{"compound": "wurtzite AlN with Mg on 8.33% of the cation sites and Ti on 8.33% of the cation sites", "system": "(0001) film at +1% biaxial strain, one quasi-random Al40Mg4Ti4N48 cell, uniform polarization reversal through the layered hexagonal structure", "method": "r2SCAN+rVV10", "average relative displacement of anions and cations on polarization reversal [angstrom]": 1.102, "average dynamical charge per anion along the switching path [e]": -3.03}
{"compound": "hydroxylated monoclinic ZrO2(-111), with 2.3 terminal OH, 2.3 bridging OH and 2.3 H2O per nm²", "system": "etch step *Zr + *OH + HF(g) + HF(g) → *Zr-F + HF(g) + H2O(g) (HF turning OH into H2O, with a second HF as the proton's relay), 1.33 nm² cell", "method": "r2SCAN+rVV10", "remark": "the saddle covers only a later part of the step", "change in surface-normal dipole per cell at the TS vs. the pre-reaction surface (outward positive) [e Å]": 0.06}
{"compound": "surface reaction CH3CH(CH3)OH_ads → CH3CH(CH3)O_ads + H_ads on Mo(110) with 4.5 × 10¹⁴ cm⁻² of preadsorbed N(CH3)2", "system": "slab area 1.12 × 10⁻¹⁴ cm² per cell", "method": "r2SCAN+rVV10//rev-vdW-DF2", "remark": "the same calculation in rev-vdW-DF2 missed its lab check on clean surfaces' barriers; the layer rearranges into a higher form than its reference, and a lower one may exist; any barrier to entering the layer is left out", "saddle-point energy with respect to the gaseous reactant [eV]": -0.06}
{"compound": "(100) surface of LiF", "system": "ligand transfer F* + PCl3 → Cl* + PFCl2, which hands Cl to a top Li atom (originally bonded to 5 F), periodic surface cell, 1.18 nm² in area", "method": "r2SCAN+rVV10", "remark": "this method missed its lab check on barriers; the product has a lower form; the products lie above the transition state; the saddle covers only part of the step", "overall barrier including desorption (largest rise from any state to a later one) [eV]": 2.12}
{"compound": "reaction NiCp2* → Ni(Cp)* + (Cp)* on Ni/Si-terminated NiSi(111) precovered with 2.6 N(CH3)2 per nm²", "system": "slab area 1.54 × 10⁻¹⁴ cm² per cell", "method": "RPBE//rev-vdW-DF2", "remark": "any barrier to entering the layer is left out; only an estimate, as no saddle converged", "saddle-point energy with respect to the gaseous reactant [eV]": 2.28}
{"compound": "pristine tungsten (110) substrate", "system": "Co atom (bonded to 7 C, and to W of the surface) of intact adsorbed CoCp(CO)2, surface coverage 0.88 nm⁻²", "method": "RPBE ΔSCF on r2SCAN+rVV10 geometries", "remark": "its lab check passed, but had no case like this; its calibration, in a metal, may not carry over; at best metastable, as a reacted form is lower; less sure for a transition metal in a compound", "Co 2p3/2 BE (vs. EF, one-point calibration to experiment) [eV]": 779.27}
{"compound": "alpha-cristobalite SiO2 (101) surface carrying 4.9 × 10¹⁴ single silanols/cm²", "system": "band of the O-H stretch of weakly hydrogen-bonded OH bonded to Si (the higher in wavenumber of 2 such; 2 modes per cell) at the reacting site before the step O-HfCl3* + O → O-HfOCl2* + Cl (earlier: HfCl4 binds at O-H and loses Cl as HCl), computational cell 1.6 nm² in area", "method": "PBEsol", "remark": "such values missed their lab check in r2SCAN+rVV10", "intensity-weighted average harmonic wavenumber [cm^-1]": 3598}
{"compound": "rhombohedral LaAlO3", "space_group": "R-3c", "system": "interstitial Ga, in the lowest form on its migration path", "method": "r2SCAN", "remark": "rough, as the host's stress is far from linear; a rival form or path lies close; not checked against measurements", "lowest principal value of the elastic dipole tensor for q = +3, EF = E_VBM (positive = expansive) [eV]": 17.6, "intermediate principal double-force moment of the defect (elastic dipole, positive = expansive), charge +3, Fermi level at the top of the valence band [eV]": 19.3, "largest elastic dipole eigenvalue at charge +3, Fermi energy at the valence-band maximum (positive if the lattice expands) [eV]": 41.7}
{"compound": "cubic BN", "system": "Si_{B}–V_{N}, charge 0, spin 1, about C3v symmetry, nucleus: N with 4 B at 1.56 to 1.58 Å, 3.39 Å from the atom with the most spin, mean of 3 alike", "method": "r2SCAN on HSE06 geometries", "remark": "the sign means little, as η is near 1", "CQ(¹⁴N) [MHz]": 0.30}
{"compound": "zincblende SiC", "system": "F_{C} defect, net magnetization 1 μB (q = +2), 0 μB (q = +1)", "method": "HISS", "remark": "this method missed its lab check", "(2+/+) CTL above the VBM [eV]": 1.53, "(2+/+) CTL below the CBM [eV]": 1.22}
{"compound": "gas-phase proton-transfer reaction SiClF(CH3)2 + HF → SiClF2CH3 + CH4", "method": "ωB97X-D3(BJ)", "S(products) − S(reactants) at 298 K and 1 bar [J/(mol K)]": -5.3, "zero-point vibrational energy contribution to the heat of reaction [kJ mol⁻¹]": 4.2}
{"compound": "tetragonal (P42/nmc) HfO2 with Gd on 6.25% of the cation sites and compensating vacancies on 1.56% of the O sites", "system": "clamped to the polar phase's (111) plane at -2% biaxial strain, in its own lowest orientation, one quasi-random Hf30Gd2O63 cell", "method": "HSE06 on r2SCAN+rVV10 geometries", "remark": "not checked against measurements; the tetragonal cell is distorted, and is tetragonal only on average; 4f levels left out", "shift of the highest occupied level from its position in the polar Pca2_1 film, using anion alignment [eV]": -0.07, "conduction band minimum relative to that of the polar Pca21 film (aligned at the anions) [eV]": 1.04}
{"compound": "cubic In2O3", "system": "H_{i}–O_{i}, net magnetization 1 μB (q = +2), 0 μB (q = +1), metastable geometry for q = +1", "method": "r2SCAN", "remark": "the pair isn't bound at some charges", "total mass-weighted distortion ΔQ (+2/+1) [amu^½ Å]": 2.36, "maximum atomic displacement between charge states +2 and +1 [angstrom]": 0.16}
{"compound": "Si2CN4", "space_group": "Aea2", "system": "S on N's site, on the 8b site with 1 C neighbours at a mean 1.21 Å", "method": "HSE06", "shortest S–C bond length, q = -1 [angstrom]": 1.80, "S off-site displacement, q = -1 [angstrom]": 0.40}
{"compound": "bare AlN(10-10)", "system": "ordered monolayer of the amine C18H39N (R-NH2 → RNH2*, R = octadecyl), 3.24 molecules per nm², 1 per cell", "method": "r2SCAN+rVV10 on rev-vdW-DF2 geometries", "remark": "not checked against measurements; protons moved, so the layer isn't quite the equation's product", "energy change per molecule on reaction of the gas with the uncoated surface (negative if energy is released) [eV]": -4.02}
{"compound": "diffusion of the pair of substitutional F and a vacancy on N sites along the Σ5 (310)[001] symmetric tilt grain boundary in rock-salt TiN", "method": "r2SCAN", "remark": "not checked against measurements", "migration energy barrier in the [001] direction [eV]": 2.95, "migration energy barrier in the [1-30] direction [eV]": 2.70, "lowest activation energy for migration along the boundary minus that in the bulk [eV]": -0.23, "migration barrier in the easiest direction minus the bulk's, plus the segregation energy [eV]": -2.12}
{"compound": "C", "space_group": "Fd-3m, No. 227", "system": "Pt_{C} defect, net magnetization 0 μB (q = +2), 1 μB (q = +1)", "method": "r2SCAN", "remark": "this method missed its lab check", "(2+/+) CTL above the VBM [eV]": 0.83, "(2+/+) CTL below the CBM [eV]": 3.53}
{"compound": "a free-standing (100) film of 6 cation layers cut from antipolar orthorhombic (Pbca) Hf0.5Zr0.5O2", "system": "indexed on a 10.0 × 5.2 × 5.1 Å cell, Hf and Zr in alternate planes, with 4 H2O taken up on each face per 27 Å² cell", "method": "LDA on r2SCAN+rVV10 geometries", "remark": "the same calculation in r2SCAN+rVV10 missed its lab check; the bare film is only metastable", "mean H2O uptake energy per molecule, relative to the adsorbate-free film (negative if downhill) [eV]": -1.590}
{"compound": "single Cl adatom on the Ir(100) surface", "method": "r2SCAN+rVV10", "shortest distance to an Ir atom at the transition state of the lowest-barrier hop [angstrom]": 2.49, "Δz from the clean surface's topmost atom, at the saddle point of the hop with the lowest activation energy [angstrom]": 1.72, "q_Bader(TS), lowest-barrier hop [e]": -0.38, "absolute value of the Hirshfeld-projected spin moment on the adatom, easiest-hop TS [μ_B]": 0.00}
{"compound": "hafnon (HfSiO4)", "system": "P_{Si}–V_{Hf}, charge -3, C2v symmetry, local vibrational mode: the 2nd highest of 2", "method": "HSE06 at r2SCAN's lattice", "remark": "its lab check passed, but had no case like this; may lie within the host's longitudinal optical band", "mode frequency (harmonic) [cm^-1]": 1161}
{"compound": "amorphous gallium-zinc oxide (2:1 Ga:Zn)", "system": "O atom (bonded to 2 Ga and 1 Zn; 2.60 Å from the defect) at an O vacancy holding two H (charge 0; as two H on metals; the missing O was bonded to 2 Ga and 2 Zn; nearest metals Zn at 1.7 Å, Ga at 2.0 Å, Ga at 2.2 Å, Zn at 2.4 Å and Zn at 3.5 Å)", "method": "HSE06 on r2SCAN geometries", "remark": "such values missed their lab check; a learned potential made the glass", "nuclear quadrupole coupling constant C_Q of ¹⁷O [MHz]": 5.21}
{"compound": "β-Si3N4(0001) with respective NH2 and NH surface densities of 6.0 and 6.0 nm⁻²", "system": "reaction N-H* + P(NMe2)3 → N-P(NMe2)2* + HNMe2 (first ligand exchange), simulation box cross-sectional area: 1.50 nm2", "method": "r2SCAN+rVV10", "highest occupied level of the slab relative to the vacuum level before the reaction [eV]": -4.24, "E_LUMO of the slab vs. vacuum (before the step) [eV]": -0.54, "out-of-plane dipole moment change per cell from the starting surface to the transition state (outward positive) [e Å]": 0.37, "Hirshfeld atomic charge q of the H reaction center at the transition state [e]": 0.09}
{"compound": "bare Rh(111)", "system": "O atom (bonded to C; O-C 1.18 Å; one of 4 alike) of intact adsorbed dicobalt hexacarbonyl tert-butylacetylene, coverage 1.01 per nm²", "method": "r2SCAN ΔSCF on r2SCAN+rVV10 geometries", "remark": "its lab check passed, but had no case like this; partly dissociated, with a bond stretched by over 18%; at best metastable, as a reacted form is lower", "O 1s BE (vs. EF, one-point calibration to experiment) [eV]": 530.92}
{"compound": "fluorinated bixbyite Y2O3(111) surface (3.1 bridging F/nm²)", "system": "surface O atom (bonded to H and 3 Y; 0.5 Å below the adsorbate-free surface's top heavy atom) beside reacted EtSH (split into C2H5S (on Y) and H (on O)), surface coverage 0.52 nm⁻²", "method": "HSE06 ΔSCF on r2SCAN+rVV10 geometries", "remark": "its lab check passed, but had no case like this; other products may be lower", "O 1s core-level binding energy (CLBE, from the surface's pre-adsorption vacuum level, aligned to one measured peak) [eV]": 536.75, "O 1s BE shift from the substrate signal [eV]": 2.84}